First-principles data

* monoclinic HfO2 in P21/c, substitutional osmium impurity at the hafnium site, charge +3, spin 1/2, about C1 symmetry, nucleus: O with 1 Os at 1.83 Å and 2 Hf at 2.27 to 2.28 Å, 1.83 Å from the atom with the most spin: PBEsol on HSE06 geometries Fermi contact hyperfine coupling a_iso of ¹⁷O -0.04 MHz, axial component of the ¹⁷O hyperfine tensor, (A∥ − A_iso)/2 -11.0 MHz, ¹⁷O nuclear quadrupole coupling e²Qq/h 5.42 MHz, Voronoi spin population of the atom 0.055 electrons